Simulation summary

According to PBEsol ΔSCF on r2SCAN+rVV10 geometries, an F atom (in ClF, which has no bond to the surface; bonded to Cl) of reacted ClF3 (split into ClF (with no bond to the surface), CH3F (with CH3 from the slab, with no bond to the surface) and F (on Si)) on α-cristobalite SiO2(101) with 4.9 Si-CH3 per nm² (coverage 0.61 per nm²) (remark: not checked against measurements; other products may be lower; less sure, as electrons probably drifted into a level that the hole pulls down) has a F 1s binding energy shift with respect to the mean F bonded to Cl in the free ClF3 molecule (3 atoms) of -1.20 eV.
At the HSE06 on r2SCAN+rVV10 geometries level, monoclinic (P21/c) HfO2 with Pr on 12.5% of the cation sites and compensating vacancies on 3.12% of the O sites (stress-free, one quasi-random Hf28Pr4O62 cell) (remark: not checked against measurements; 4f levels left out) shows a theoretical band gap (counting any defect levels) of 5.31 eV.
At the rev-vdW-DF2//r2SCAN+rVV10 level, the reaction NH3(g) → NH2* + H* (dissociative adsorption; NH2 goes to the Ga atom and H to the As atom) at two bonded surface atoms (bare Ga and bare As) on unpassivated clean GaAs(110) surface (lateral cell area of 1.35 nm²) (remark: r2SCAN+rVV10 missed its lab check on barriers) shows an activation barrier relative to the adsorbed state of 2.07 eV, an apparent barrier referenced to separated reactants of 0.93 eV and a barrier for the reverse reaction of 0.97 eV.
According to HSE, C on O's site next to Mg on Zr's site in monoclinic ZrO2 [P21/c] (charge +1, spin 1/2, on the O site with 3 Zr at a mean 2.09 Å, about C1 symmetry, nucleus: O with 4 Zr at 2.14 to 2.33 Å, 2.62 Å from the atom with the most spin) (remark: this charge is never the stable one) has a spin-up minus spin-down p occupation in the atom's PAW sphere of 0.007 electrons.
At the r2SCAN+rVV10 level, the etch step (*N)2(*NH)SiCl + HF(g) + HF(g) → (*N)2SiClF + *NH2 + HF(g) (HF breaking the Si-N back bond (to *NH), with a second HF as the proton's relay) on (0001) surface of β-Si3N4 terminated by Cl (6.0 nm⁻²) and NH (6.0 nm⁻²) (1.50 nm² slab model) shows a vibrational zero-point correction to ΔE‡ with respect to the pre-reaction adsorption complex of 0.05 eV, a ZPE correction to the transition-state energy relative to the separated reactants of 0.17 eV and a ZPE correction to the coadsorption energy of both molecules before reaction of 0.12 eV.
At the GGA-PBEsol level, randomly placed Rh atoms on Al sites in Al [Fm-3m] (12.0 per 100 lattice sites) shows a theoretical density of 3.91 g/cm^3 and a volume dilatation referred to a perfect lattice of as many sites (uncertain by no less than 0.5 percentage points) of -5.5 %.
At the RPBE//rev-vdW-DF2 level, CH3CH2OH* → CH2CH2OH* + H* on Ru(0001) with 1.9 nm⁻² of preadsorbed 1,3-cyclohexadiene (1.59 nm² cell, chd: 1,3-cyclohexadiene) (remark: any barrier to entering the layer is left out) shows an apparent activation energy relative to the gas-phase reactant of 1.36 eV.
According to HSE, a silicon dangling bond backed by two Si and one Ge near the interface of HfO2/SiO2 on Si0.75Ge0.25(001) biaxially strained to Si (0.4 Å into the Si0.75Ge0.25 from interface 1, the upper (001) face of Si0.75Ge0.25 against SiO2, total charge 0, reaction: Si• + HCl → Si-Cl + H) (remark: one path at one site in one model; the released atom ends up bonded, not free; an end point may not be fully relaxed; not checked against measurements) has a forward activation energy of 1.28 eV.
According to GGA-PBEsol, the band of the Hf-F stretch of F bonded to Hf and Mo (mixed with the symmetric Mo-F stretch of F bonded to Hf and Mo; the highest in wavenumber of 3 such; one mode per cell) at the reacting site after the step MoF6 → MoF5* + F* on bare monoclinic HfO2(-111) (1.3 nm² cell) (remark: not checked against measurements; other bonds also changed, which the equation doesn't show; the product may have lower forms; rough, from few k-points) has an absolute IR intensity A per cell (E ∥ surface, both directions summed) of 5.2 km/mol.
According to r²SCAN, P on Si's site next to interstitial O in 4H-SiC [P63mc] (4H polytype, charge -1, Cs symmetry, local vibrational mode: the highest of 5, mostly of atoms other than the defect's O and P, in a phonon gap) has a fraction of the mode's kinetic energy on a C atom 1.91 Å from the defect's P atom of 0.60.
At the HSE level, Ru on the Al site in α-alumina (charge +1, spin 1, about C1 symmetry, nucleus: Ru with 6 O at 1.93 to 1.99 Å, part of the defect and with the most spin) (remark: transition-metal guests' couplings missed their lab check; the orbital term is left out, and may be large) shows a ¹⁰¹Ru isotropic hyperfine constant of 74.6 MHz and a ¹⁰¹Ru uniaxial hyperfine parameter (A∥ − A_iso)/2 of -19.9 MHz.
According to PW6B95-D3(BJ)//ωB97X-D3(BJ), the gas-phase ligand exchange WH(O)F3 + BH3 → WH2(O)F2 + BH2F (remark: not checked against measurements) has an enthalpy of the singlet transition state for step 2 of 2 relative to the separated reactants at 298 K of -50.3 kJ/mol.
According to r²SCAN, a Ga atom (neighbours O at 1.82, 1.83 and 1.92 Å; nearest metal Zn at 2.85 Å; 1.75 Å from the defect) with the most spin in its sphere at an O vacancy holding one H (charge 0; as H on metal; the missing O was bonded to 1 In, 1 Ga and 1 Zn; nearest metals In at 1.5 Å, Ga at 1.8 Å, Zn at 2.2 Å, Zn at 3.4 Å and Zn at 3.5 Å) in amorphous InGaZnO4 of low density (5.24 g/cm³) (remark: a learned potential made the glass; this form is never the stable one in HSE06) has a N_s↑ − N_s↓ in the atom's PAW sphere of 0.072 electrons, an on-site p spin magnetisation within the PAW radius of 0.078 electrons and a spin-up minus spin-down d occupation in the atom's PAW sphere of 0.013 electrons.
At the RPBE ΔSCF on r2SCAN+rVV10 geometries level, an N atom (bonded to 2 C and Al, and to Mo of the surface; one of 3 alike) of intact adsorbed Al(NMe2)3 on bare Mo(110) (coverage 0.89 per nm²) (remark: its lab check passed, but had no case like this) shows a N 1s BE (vs. E_F, one-point calibration to experiment) of 398.82 eV.
According to HSE, a silicon vacancy (V_Si) in the vicinity of the Si(111)-SiO2 interface (8.0 Å from interface 1 into the Si, bonded to 4 Si atoms) (remark: one site in one model; a nearby site is lower; a lower state of another sort isn't counted; this method missed its lab check) has a defect effective U parameter centered on charge state 0 of 0.88 eV and a defect effective U parameter centered on charge state -1 of -0.04 eV.
At the r2SCAN on HSE06 geometries level, the N–F complex (N_{O}–F_{O}) in rock-salt magnesium oxide (charge +1, spin 1/2, about C2 symmetry, nucleus: Mg with 5 O at 2.05 to 2.11 Å and 1 N at 2.17 Å, 2.17 Å from the atom with the most spin, mean of 2 alike) shows a ²⁵Mg nuclear quadrupole coupling constant of 1.67 MHz and a ∫(ρ↑ − ρ↓) dV over the atom's Voronoi cell of 0.032 electrons.
According to LAK, interstitial H in a stack of amorphous HfO2 and amorphous SiO2 between TiN(001) electrodes with 1.7 more O per nm² (8.5 Å from the electrode's outer plane at interface 1 (with the amorphous HfO2) and 3.7 Å from the boundary between the oxides, in the amorphous HfO2, 8.6×10¹³ per cm²) (remark: one site in one model; includes a wider rearrangement of the stack; a lone defect's would differ; only one void was searched; not checked against measurements) has a defect formation energy for electrons exchanged with the electrode Fermi level, with respect to H2 molecules of -0.48 eV.
At the DLPNO-CCSD(T)/CBS//B3LYP-D4 plus ωB97M-V/SMD solvation level, the aqueous cleavage of the Si-H bond of SiH(CH3)2-H (a cluster model of hydrogen-rich SiC or SiCO) by F⁻ (3 added explicit waters, c(etchant) = 1 mol/L, along the associative path) (remark: this method missed its lab check) shows a Gibbs energy of activation at 25 °C taken as the largest increase from the reactants or any preceding minimum of 111.5 kJ/mol and a log10 of the reaction rate per bond in 1/s from the Eyring equation at 25 °C with 1 M etchant of -6.7.
At the HSE06-D3(BJ)//r2SCAN+rVV10 with a CCSD(T) cluster correction level, the reaction C3H7* → H* + C3H6(g) (β-hydride elimination; the group's β H atom goes to the Si atom that bore the alkyl) at the two atoms of one dimer (Si-C3H7 and Si-H) on otherwise hydrogen-terminated Si(001)-2×1 surface (lateral cell size 2.36 nm²) (remark: not checked against measurements) shows an activation energy of 3.47 eV and a reverse barrier from the adsorbed products of 2.16 eV.
According to LC-ωPBE-D3(BJ)/SMD//B3LYP-D4, F⁻ attack on a Sn(OH)3-OSn(OH)3 cluster representing SnO2 with Sn–O bond rupture in aqueous medium (6 added explicit waters, c(etchant) = 1 mol/L, via initial addition of the new group to the metal) (remark: this method missed its lab check; the change with temperature is unreliable; rough, as its top isn't a saddle; the metal has fewer neighbors than in many solids, so may react far more easily than its film; the metal may hold too few waters; ωB97M-V's barriers on metals are below measured ones; forms with a further bridge, which can be much lower, were left out) has a log10 of the reaction rate per bond in 1/s from the Eyring equation at 80 °C with 1 M etchant of 6.3.
At the ωB97X-D3(BJ) level, the gas-phase reaction between ScCl3 and GeH2 yielding the insertion product Sc(GeH2Cl)Cl2 (remark: the bond is only partly broken in the product) shows a d(Sc–Cl) of the broken bond in the product of 2.43 Å, a Mayer bond index for the cleaved Sc-Cl bond in the product of 0.64, a length of the newly formed Sc–Ge bond in the product of 2.66 Å, a MBO(Sc–Ge) for the new bond in the product of 0.72, a length of the newly formed Ge–Cl bond in the product of 2.41 Å and a MBO(Ge–Cl) for the new bond in the product of 0.53.
At the r²SCAN level, an O atom (bonded to 2 In and 2 Zn at 1.89 to 2.58 Å) in In-Zn-O in the amorphous phase (In:Zn at. ratio 1:1) (defect-free, melt-quenched sample 7) (remark: such values missed their lab check; a learned potential made the glass; the sign means little, as η is near 1) shows a ¹⁷O quadrupole coupling constant (C_Q) of -2.17 MHz and an EFG asymmetry parameter η of 0.90.
At the LC-ωPBE-D3(BJ)/SMD//B3LYP-D4 level, H3O⁺-assisted Si–C bond cleavage by HF in the low-k organosilicate cluster model Si(OH)F2-CH3 in aqueous solution (reactants plus 3 explicit H2O, preformed etchant complex conc. 1 M, associative mechanism) (remark: this method missed its lab check) shows a G_rel of the reactant complex (RC) at 25 °C, with the infinitely separated reactants set to zero of 27.6 kJ/mol, a G_rel of the Si–F bond-forming, H-transfer transition state TS1 (25 °C, zero at separated reactants) of 54.5 kJ/mol, a free energy ΔG of the reaction intermediate referenced to infinitely separated reactants (adduct, 25 °C) of 48.0 kJ/mol, a Gibbs energy of the second transition state relative to the separated reactants, Si–O forms, Si–C breaks and H transfer, 25 °C of 153.3 kJ/mol and a Gibbs energy ΔG of the post-reactive complex relative to the reactants at infinite separation (25 °C) of -53.8 kJ/mol.
At the optB86b-vdW on r2SCAN geometries level, vacancy-mediated Au diffusion in orthorhombic IrSi (iridium monosilicide) [Pnma] (Si-site species + V_Si pair, cell setting with b < a < c) (remark: the same calculation in r2SCAN missed its lab check) shows an E_a for diffusion at constant c_v of 0.50 eV.
According to binary-encounter-Bethe (BEB) theory on G0W0 levels//ωB97X-D3(BJ), gaseous Cr(OH) (name: hydroxochromium) (remark: not checked against measurements) has a total cross section for ionization by electron impact at 50 eV of 6.54 Å², a total cross section for ionization by electron impact at 70 eV of 7.00 Å², a total cross section for ionization by electron impact at 100 eV of 7.02 Å², a total cross section for ionization by electron impact at 200 eV of 6.00 Å², a total cross section for ionization by electron impact at 500 eV of 3.80 Å² and a total cross section for ionization by electron impact at 1000 eV of 2.38 Å².
According to GGA-PBEsol, H at the Σ7 (111) twist grain boundary in fcc Cu (one solute atom per 1.16 nm²) (remark: the same calculation in r2SCAN missed its lab check) has a minimum segregation energy over all sites, relative to an interstitial site in bulk Cu (negative if bound) of -0.16 eV.
At the HSE06 on r2SCAN geometries level, a Zn atom (bonded to 5 O; 3.75 Å from the defect) at an O vacancy holding one H (charge -1; as H on metal; the missing O was bonded to 1 In and 3 Zn; nearest metals In at 1.7 Å, Zn at 1.9 Å, Zn at 2.0 Å, Zn at 2.2 Å and Zn at 3.1 Å) in In-Zn-O in the amorphous phase (In:Zn at. ratio 1:3) (remark: such values missed their lab check; a learned potential made the glass; it may ionize in a larger cell; metals trap two of the electrons, and in HSE06 such forms are almost never as stable as charge +1) shows a zinc-67 quadrupolar coupling C_Q of -14.6 MHz.
At the DD-r2SCAN level, the Zr–B complex (Zr_{Al}–B_{Al}) in wurtzite aluminum nitride [P63mc] (minimum-energy configuration at every charge state) (remark: not checked against measurements) shows a charge-state -1 relaxation volume, Fermi level pinned to the valence band edge of 5.0 Å³, a V_rel (q = -1, E_F = CBM) of -2.0 Å³, a slope of defect formation energy vs. (001) biaxial tensile strain, charge state -1, Fermi level at VBM of -290 meV/%, a minimum ∂E_form/∂ε over orientations, uniaxial tension along [100] with lateral relaxation, charge state -1, Fermi level at E_v of -152 meV/% and a max ∂E_form/∂ε for [100] uniaxial stress, tension positive, maximum taken over orientations, charge state q = -1, ε_F = VBM of -6 meV/%.
According to r2SCAN+rVV10, (010)-oriented NiSi (Pnma axes, b shortest) with 0.9 nitrogen atoms per square nanometer adsorbed on its previously bare surface (A = 1.13 nm² per surface cell) (remark: a rebuilt layer, which a real surface needn't reach; from a provisional projection; the starting surface has a lower form) has a mean ICOHP of the intact Si–Ni back bonds before modification, for surface Si bonded to 1 N of the added atoms of -1.83 eV and a final-state average ICOHP of the unbroken back bonds to Ni of surface Si atoms having 1 added N neighbours of -1.81 eV.
According to r²SCAN, the bound F–vacancy pair, with the vacancy on the B site, in hexagonal TiB2 (titanium diboride) [P6/mmm] (F coordinated by 3 Ti and 4 B) (remark: not checked against measurements) has an interstitial F–vacancy binding energy without zero-point correction (positive = attractive) of 3.52 eV and an E_b of interstitial F to the vacancy (with ZPE, E_b > 0 for attraction) of 3.53 eV.
According to r2SCAN+rVV10, Ir(111) carrying 0.25 ML fcc-site O in a (2×2) overlayer, with 11.8 F atoms per nm² adsorbed (A = 1.02 nm² per surface cell) (remark: a rebuilt layer, which a real surface needn't reach; r2SCAN+rVV10's magnetism here may be an artefact) has a pre-modification mean Bader charge, lifted surface Ir bonded to 3 added F of 0.23 e, a mean Bader charge of lifted surface Ir bonded to 3 F from the added atoms, after modification of 2.31 e, a ⟨d(Ir–O)⟩ before modification (unbroken back bonds, lifted surface Ir bound to 3 added F) of 2.026 Å and an average length of the intact Ir–O back bonds after surface modification (lifted surface Ir bonded to 3 added F) of 1.951 Å.
According to RPBE on r2SCAN geometries, Zr on the Rh site in cubic RhAl (rhodium aluminide) [Pm-3m] (rich limits from the elemental reference phases or the onset of spontaneous vacancy formation, neglecting secondary compound phases) (remark: not checked against measurements; may not be converged with the cell's size) has a Zr impurity formation energy in the Rh-rich limit, referenced to bulk Zr of 2.81 eV and a Zr impurity formation energy in the Al-rich limit, referenced to bulk Zr of 1.22 eV.